First-principles data

When I trapped at a vacancy of Ta in TaC (Fm-3m) (I next to 6 C) is calculated with r2SCAN, the d_min(I-C) is 2.20 Å and the I–vacancy distance (vacancy on the nearest ideal Ta site) is 0.00 Å.